DFT (r2SCAN) run on Ba3Ni2O6 (I4/mmm), -0.8% biaxial strain in the (100) plane finished: net magnetic moment μ = 0.2 μB per atom
HSEsol run on Pt7Ni (Fm-3m), -3% uniaxial strain along [111] finished: net magnetic moment μ = 0.4 μB per atom
PBEsol+SOC run on UPd2Pb2 (I4/mmm) finished: net magnetic moment μ = 0.0 μB per atom
DFT (PBEsol) run on CrRuIrGa (R3m), under uniaxial strain of -2% in the [1-100] direction finished: net magnetic moment μ = 0.0 μB per atom
DFT (r2SCAN) run on SmScP2 (R-3m), with the lattice vectors of LaScP2 finished: net magnetic moment μ = 1.3 μB per atom
DFT (r2SCAN) run on KIrF6 (R-3m) finished: net magnetic moment μ = 0.2 μB per atom
PBEsol+SOC run on Mn2CoPd9 (P4/mmm) finished: net magnetic moment μ = 1.0 μB per atom
hybrid DFT (HSE06) run on Ti2Cr2CN3 (Cmm2), under uniaxial strain of +1% in the [001] direction finished: net magnetic moment μ = 0.0 μB per atom
HISS run on CoRh6Au (P4/mmm) (remark: not the ground state) finished: net magnetic moment μ = 0.0 μB per atom
vdW-DF2 run on VSe2 (P6_3mc), with the lattice vectors of TaSe2 finished: net magnetic moment μ = 0.3 μB per atom
hybrid DFT (HSE06) run on post-perovskite CaRhO3 finished: net magnetic moment μ = 0.2 μB per atom
DFT (PBEsol) run on K2RuCl6 (P-3m1) finished: net magnetic moment μ = 0.2 μB per atom